Simulation summary

| formula | space group | case | functional | remark | principal ¹¹⁵In hyperfine value (smallest in size) [MHz] | principal ¹¹⁵In hyperfine value (middle in size) [MHz] | principal ¹¹⁵In hyperfine value (largest in size) [MHz] |
|---|---|---|---|---|---|---|---|
| bixbyite In2O3 | Ia-3 | Mg on In's site next to Mo on In's site, charge +1, spin 1/2, on the In site with 6 O at a mean 2.18 Å and the In site with 6 O at a mean 2.19 Å, about C1 symmetry, nucleus: In with 6 O at 2.12 to 2.27 Å, 3.4 Å from the atom with the most spin | HSE06 | the isotropic part lacks core polarization | 193 | 193 | 207 |